{"compound": "Ru5FeSi4", "space_group": "P4/mmm, no. 123", "method": "GGA-PBEsol", "remark": "not the ground state", "bulk modulus [GPa]": 267}
{"compound": "ordered In0.2Al0.8P0.8As0.2", "space_group": "Imm2, no. 44", "method": "GGA-PBEsol", "bulk modulus [GPa]": 80}
{"compound": "FeNiAl2", "space_group": "P4/mmm", "method": "SevenNet-0 (machine-learned potential)", "bulk modulus [GPa]": 219}
{"compound": "ordered Hf0.25Ti0.75Se2", "space_group": "C2/m, no. 12", "method": "MACE-MPA-0 (machine-learned potential)", "bulk modulus [GPa]": 44}
{"compound": "Fr3HBr2", "space_group": "P-3m1, no. 164", "system": "lattice fixed to that of Fr3HCl2", "method": "PET-MAD-S 1.6+D3(BJ) (machine-learned potential)", "bulk modulus [GPa]": 14}
{"compound": "Cu5Hg", "space_group": "P-62m, no. 189", "method": "BLYP", "bulk modulus [GPa]": 130}
{"compound": "Fe6IrSi", "space_group": "R-3m", "system": "on the lattice of Fe6IrGa", "method": "PET-OMat-S (machine-learned potential)", "bulk modulus [GPa]": 149}
{"compound": "Ga3Co2RuSc3", "space_group": "P-62m, no. 189", "method": "SevenNet-l3i5 (machine-learned potential)", "bulk modulus [GPa]": 131}
{"compound": "Zr2Si3C5", "space_group": "I-4m2, no. 119", "method": "MACE-MPA-0 (machine-learned potential)", "bulk modulus [GPa]": 176}
{"compound": "Sn4Ag3Co", "space_group": "P-3m1, no. 164", "method": "MACE-MPA-0 (machine-learned potential)", "bulk modulus [GPa]": 62}
{"compound": "Al3Ni2Mn", "space_group": "P4/mmm, no. 123", "method": "GGA-PBEsol", "remark": "not the ground state", "bulk modulus [GPa]": 161}
{"compound": "Ni3Rh", "space_group": "Pmmn, no. 59", "method": "r²SCAN", "bulk modulus [GPa]": 228}
{"compound": "Ca3BiO6", "space_group": "R-3", "method": "SevenNet-l3i5 (machine-learned potential)", "bulk modulus [GPa]": 82}
{"compound": "GaRu2Ti", "space_group": "Fm-3m, no. 225", "system": "lattice fixed to that of TiCo2Ga", "method": "GAM", "bulk modulus [GPa]": 357}
{"compound": "RuGe", "space_group": "P6/mmm, no. 191", "method": "r²SCAN", "bulk modulus [GPa]": 184}
{"compound": "CuRb2Cs3SbAs", "space_group": "R3m, no. 160", "method": "PET-OMat-S (machine-learned potential)", "bulk modulus [GPa]": 14}
{"compound": "ordered W0.5Mo0.5IrRu2", "space_group": "Amm2, no. 38", "method": "PET-OMat-S (machine-learned potential)", "bulk modulus [GPa]": 294}
{"compound": "Cu3Pt2CoMn2", "space_group": "Amm2, no. 38", "method": "PET-OMat-S (machine-learned potential)", "bulk modulus [GPa]": 155}
{"compound": "Al7Ni3Pt2Co2", "space_group": "P4/mmm, no. 123", "system": "lattice fixed to that of Ir2Pt2Ni3Al7", "method": "MACE-MPA-0 (machine-learned potential)", "bulk modulus [GPa]": 136}
{"compound": "PbMn4Sr2Si3", "space_group": "Amm2, no. 38", "method": "PET-OMat-S (machine-learned potential)", "bulk modulus [GPa]": 45}
{"compound": "MgCd5Se4Te2", "space_group": "P3m1, no. 156", "method": "PET-OMat-S+D3(BJ) (machine-learned potential)", "bulk modulus [GPa]": 45}
{"compound": "Ag8Ta", "space_group": "I4/mmm, no. 139", "method": "SevenNet-0 (machine-learned potential)", "bulk modulus [GPa]": 99}
{"compound": "FeCo3Au3", "space_group": "R3m", "method": "MACE-MPA-0 (machine-learned potential)", "bulk modulus [GPa]": 152}
{"compound": "WRu2Ni", "space_group": "P4/mmm", "method": "MACE-MPA-0 (machine-learned potential)", "bulk modulus [GPa]": 317}